Computed values

With optB88-vdW, we obtain for Mg12S10TeSe in C2 (remark: doubtful: it includes the strain energy of another functional's geometry) an energy of mixing from Mg6S5Se and Mg6S5Te in the C222 structure of 1.046 meV/atom.